DD-RSH-CAM gives Mg3HfZr2N6 in C2/m a theoretical band gap of 2.37 eV.
PBEsol gives CsNa2RhCl6 in R-3 a lowest ω_opt(Γ) (< 0 if imaginary) of 38.59 cm^-1, a direction-averaged optical dielectric constant of 2.813, a polarization-averaged long-wavelength refractive index of 1.677 and an optical birefringence (extraordinary minus ordinary) of -0.092.
DD-RSH-CAM gives KRbLaYTe4 in P2/m a theoretical minimum direct band gap of 2.510 eV.
LDA predicts that CoB in P-6m2 (on the lattice of RuB) (remark: without LO-TO splitting) has a highest phonon wavenumber at q = 0 (without LO–TO splitting) of 360 cm^-1.
HISS predicts that Rb2ZnF6 in Fm-3m has an atomic volume of 17.3 Å^3/atom.
r²SCAN-L gives magnesium cyanamide in I-4m2 a theoretical minimum direct band gap of 4.371 eV.
r2SCAN predicts that ZrTi3Mo6Cr2 in R3m (on the lattice of Hf3ZrMo6Cr2) has a mean nearest-neighbor separation of 2.745 Å and a ⟨dNN⟩ (Ti site, 16-fold coordination) of 3.116 Å.
MACE-MPA-0 (machine-learned potential) predicts that ZnAl2SiO6 in R3 has an atomic volume of 9.0 Å^3/atom.
RPA@r²SCAN gives VGeAs in I4mm a ΔEf of -0.19 eV per atom.
LAK predicts that BaScMg in Imma has a density of states within about 0.2 eV of the Fermi energy of 1.193 states/eV per atom.
HSE06 gives Ca4ZnO5 in I4 a ΔEf of -2.64 eV per atom.
LDA predicts that WMnNiAl in F-43m has a density of states within about 0.2 eV of the Fermi energy of 1.161 states/eV per atom and a mean Fermi velocity ⟨vF⟩ of 2.516 10⁵ m/s.